Computed values

H2O impurity (one molecule, intact or as two OH) in amorphous InGaZnO4 from a 3 K/ps quench, at a site beside a void where it rests at charge 0 as two hydroxyls, with O bonded to Zn at 2.17 Å, In at 2.21 Å, Ga at 2.31 Å, and O bonded to Ga at 1.99 Å, In at 2.15 Å
functional: HSE06
remark: a learned potential made the glass; not checked against measurements, and a related check on crystals missed; one site in one model
energy of two hydroxyls relative to the intact molecule: -0.32 eV

RuAl (ruthenium aluminide) (space group Pm-3m), titanium impurity atoms dissolved, rich limits from the elemental reference phases or the onset of spontaneous vacancy formation, neglecting secondary compound phases
functional: RPBE on r2SCAN geometries
remark: the same calculation in r2SCAN missed its lab check; this route is in doubt
equilibrium activation energy Q for diffusion via Ru vacancies in the Ru-rich limit, measured from its lowest-energy site: 5.40 eV
equilibrium activation energy for diffusion by the Al vacancy mechanism, relative to its most stable site (Ru-rich limit): 5.39 eV
equilibrium activation energy for diffusion by the Ru vacancy mechanism, relative to its most stable site (Al-rich limit): 2.25 eV
equilibrium activation energy Q for diffusion via Al vacancies in the Al-rich limit, measured from its lowest-energy site: 7.31 eV

HfO2 on In-terminated InP(001), P atom (bonded to 3 In at 2.51 to 2.54 Å; 2.0 Å into the InP from the interface) in a stack
functional: PBEsol ΔSCF on HSE06 geometries
remark: atoms' shifts narrowly missed their lab check; one small model of the interface
ΔBE(P 2p) vs. the InP interior mean: -0.40 eV
initial-state ΔBE(P 2p) vs. mean line in the InP interior: -0.39 eV
screening contribution to the P 2p binding energy shift relative to the average in the InP interior: -0.01 eV

[RuO2F(OH)2]− in water, five-coordinate TBP, S = 0
functional: B3LYP-D4/C-PCM with no outer waters
remark: a closed shell was kept, though an open one is lower
length of the Ru–F bond: 2.043 angstrom
Ru–O(oxido) bond length: 1.689 angstrom
smallest Ru–O bond length to a hydroxido ligand: 1.889 angstrom
maximum Ru–OH bond distance: 1.943 angstrom

ScSi(010) surface reaction cyclo[CH(SiCl3)CHCHCHCH](ad) → cyclo[CH(SiCl2)CHCHCHCH](ad) + Cl(ad) (Sc/Si-terminated, axis convention c < a < b)
functional: harmonic transition-state theory on optB88-vdW//rev-vdW-DF2
remark: the same calculation in rev-vdW-DF2 missed its lab check on barriers
log10(kf/s⁻¹) at 200 °C: 9.6
log10(kf/s⁻¹) at 300 °C: 10.0
log10(kf/s⁻¹) at 400 °C: 10.3
log10 of the reactive uptake coefficient per gas-surface collision at T = 300 °C: 0.0

(0001) face of ruthenium with 25% of its hcp hollows filled by oxygen in a 2×2 superstructure, C atom (bonded to 3 H and C; C-C 1.53 Å) of intact adsorbed SiMe3(NEt2), adsorption density 0.99 nm⁻²
functional: r2SCAN ΔSCF on r2SCAN+rVV10 geometries
remark: its lab check passed, but had no case like this
EB(C 1s) (EF = 0, calibrated to one experimental line): 284.22 eV

monoclinic hafnia, (Mg_Hf + v_O) complex, charge +1, spin 1/2, on the O site with 3 Hf at a mean 2.08 Å, about C1 symmetry, nucleus: Mg with 6 O at 2.07 to 2.18 Å, part of the defect, 2.18 Å from the atom with the most spin
functional: PBEsol on HSE06 geometries
remark: this charge is never the stable one; the isotropic part lacks core polarization
²⁵Mg isotropic hyperfine coupling constant: 2.22 MHz
anisotropic ²⁵Mg hyperfine coupling constant b (A∥ = a + 2b): -0.24 MHz

Si:As (Fd-3m, [As] = 7.7×10²⁰ cm⁻³, 1.56% of Si sites), periodic neutral impurities, r2SCAN lattice of the undoped host, spin-orbit coupling neglected
functional: TASK on r2SCAN geometries
remark: not checked against measurements
free-electron count per dopant: 1

amorphous In-Ga-Zn oxide (In:Ga:Zn = 3:1:2), O atom (bonded to 2 In and 2 Zn; 3.73 Å from the defect) at interstitial H (charge -1; as H on metal; nearest metals In at 1.7 Å, Ga at 1.9 Å, Zn at 2.9 Å, Ga at 3.0 Å and Ga at 3.2 Å)
functional: HSE06 on r2SCAN geometries
remark: such values missed their lab check; a learned potential made the glass; usually not the lowest form at this charge; the sign means little, as η is near 1
¹⁷O quadrupole coupling constant (C_Q): -1.98 MHz

SiSiSi* → Si2* + Si* on Rh(111)
functional: rev-vdW-DF2
length of the breaking Si-Si bond at the TS: 3.42 angstrom
ν_imag of the transition state (magnitude, slab frozen): 108 cm⁻¹
Q_ads^TS (Bader, net): 2.22 e
ZPE correction to the forward barrier: -0.01 eV

V3B4 (space group Immm), structure optimized with r2SCAN, axes chosen so that c > b > a
functional: GGA-PBEsol
Sharvin conductance per unit area through the (111) plane: 0.827 ×10¹⁵ S/m²

reaction of MoO2Br2 gas with 3 CH3OH gas to form solid molybdenum, 3 HCHO(g), 2 HBr(g) and 2 H2O(g)
functional: r2SCAN+rVV10//rev-vdW-DF2
remark: this method missed its lab check, putting depositions too far uphill
electronic energy of reaction: 4.46 eV
reaction Gibbs energy at 200 °C with all gaseous species at partial pressures of 1 bar: 2.07 eV
reaction Gibbs energy at 300 °C with all gaseous species at partial pressures of 1 bar: 1.67 eV
reaction Gibbs energy at 400 °C with all gaseous species at partial pressures of 1 bar: 1.27 eV

dissociative electron attachment to gas-phase FeI yielding I⁻ and Fe
functional: B2GP-PLYP-D3(BJ)//ωB97X-D3(BJ)
remark: not checked against measurements; a ground state's spin is unsure
thermodynamic threshold energy at 0 K: -0.80 eV

2H-tungsten diselenide (space group P63/mmc), v_W center, 2H polytype, at the measured lattice, charge 0, atom: W with 6 Se at 2.44 to 2.56 Å, 3.3 Å from the defect
functional: r2SCAN ΔSCF
remark: such values missed their lab check, which had only other elements; the ground state's spin is unsure; less sure, as charge may have moved towards the hole
W 4f XPS chemical shift relative to the defect-free host: 0.16 eV
core-hole screening component of the tungsten 4f XPS chemical shift vs. the defect-free crystal: -0.06 eV

amorphous Si2N2O functionalized with NH2 at 1.7/nm², OH at 3.4/nm² and NH at 3.4/nm², reaction O-H* + MoOCl4 → O-MoOCl3* + HCl, 1.18 nm² surface unit cell, gas-phase pressure of 10 Pa
functional: transition-state theory on optB88-vdW//r2SCAN+rVV10
remark: r2SCAN+rVV10 missed its lab check on sticking probabilities; its edge-sharing tetrahedra may be unusually reactive; one patch of a glass that a learned potential made; the adsorbed by-product has given its proton to another atom; the slab has a lower form
log10 of the backward rate constant (s⁻¹) at 250 °C: 9.3

gaseous Ga(Me-amd)⁺, doublet, cation of: (N,N'-dimethylacetamidinato)gallium
functional: ωB97X-D3(BJ)
min. Ga-N distance (centre to ligand): 1.943 angstrom
longest centre–ligand distance r_max(Ga–N): 1.948 angstrom
N–Ga–N valence angle: 69 °

rutile GeO2 (space group P42/mnm), averaged over directions
functional: r2SCAN + Boltzmann transport (3- and 4-phonon and isotope scattering)
remark: not checked against measurements
300 K lattice thermal conductivity with phonon MFPs boundary-limited to 20 nm: 15.3 W m-1 K-1
300 K lattice thermal conductivity with phonon MFPs boundary-limited to 100 nm: 28.4 W m-1 K-1
300 K lattice thermal conductivity with phonon MFPs boundary-limited to 1000 nm: 43.8 W m-1 K-1

3C polytype of SiC (F-43m) with germanium substituting for 3.12% of the carbon at a dopant density of 1.5×10²¹ cm⁻³, periodic neutral impurities, r2SCAN lattice of the undoped host, spin-orbit coupling neglected
functional: HSE06 on r2SCAN geometries
remark: not checked against measurements; the valence band edge is ill-defined
energy shift upon doping of the lowest component of the split valence band maximum: -0.421 eV
spectral weight carried by the lowest component of the split valence band maximum: 49 %
valence band edge shift due to doping (second split component from the bottom): 0.530 eV
spectral weight in the next-to-lowest level arising from valence band edge splitting: 48 %

amorphous Ga-Zn oxide (Ga:Zn = 1:1), O atom (bonded to 1 Ga and 2 Zn; 2.99 Å from the defect) (the higher in coupling of 2 such) at an O vacancy holding one H (charge -1; as H on metal; the missing O was bonded to 2 Ga and 2 Zn; nearest metals Zn at 1.9 Å, Ga at 2.1 Å, Ga at 2.1 Å, Zn at 2.2 Å and Zn at 3.2 Å)
functional: HSE06 on r2SCAN geometries
remark: such values missed their lab check; a learned potential made the glass; metals trap two of the electrons, and in HSE06 such forms are almost never as stable as charge +1
¹⁷O quadrupole coupling constant (C_Q): 6.39 MHz

5-fold site of α-AlF3(01-12), reaction Al* + F* + Hhfac(g) → Al(hfac)* + HF(g) at a top Al atom (originally bonded to 5 F), cell area 1.92 nm²
functional: ωB97M-V//r2SCAN+rVV10
remark: not checked against measurements
reaction energy of the ligand's uptake: -1.21 eV

pristine TiN(100), MoOF4 adsorbed on a full inhibitor layer of aniline (bound by aniline → C6H6N* + ½ H2; 4.5 per nm²), less one molecule per cell,, supercell area of 1.78 nm²
functional: r2SCAN+rVV10
shortest adsorbate–surface F–Ti distance (F of the adsorbate, Ti of the surface): 1.92 angstrom
shortest adsorbate–surface O–Ti distance (O of the adsorbate, Ti of the surface): 1.83 angstrom
z(Mo, precursor) − z(top heavy atom, undisturbed layer): -2.7 angstrom
net molecular charge in the adsorbed state (Bader partitioning): -1.44 e

face-centered cubic gold, Nb_Au center
functional: r²SCAN
remark: the same calculation in PBEsol missed its lab check
diagonal component of the isotropic elastic dipole tensor, P11 = P22 = P33 (positive for lattice expansion): 0.6 eV

a-InGaZnO (In:Ga:Zn = 3:1:1), Ga atom (with a share of the trapped electrons; neighbours O at 1.87, 1.90 and 1.91 Å; nearest metal In at 2.73 Å; 1.7 Å from the defect) at an O vacancy (charge 0; the missing O was bonded to 2 In, 1 Ga and 1 Zn; nearest metals In at 1.4 Å, Ga at 1.7 Å, Zn at 2.5 Å, In at 2.5 Å and In at 3.7 Å)
functional: r²SCAN
remark: such values missed their lab check; a learned potential made the glass
NQCC C_Q for Ga-71: 11.6 MHz
quadrupole asymmetry parameter η: 0.61

CH3CN* → CH2CN* + H* on Ni(111)
functional: harmonic transition-state theory on rev-vdW-DF2
remark: this method missed its lab check on barriers
log10(kf/s⁻¹) at 200 °C: 4.5
log10(kf/s⁻¹) at 300 °C: 6.0
log10(kf/s⁻¹) at 400 °C: 7.0
log10 of the reverse rate constant in s⁻¹ at 300 °C, per site at unit coverages: 7.9
log10 of the reactive uptake coefficient per gas-surface collision at T = 300 °C: 0.0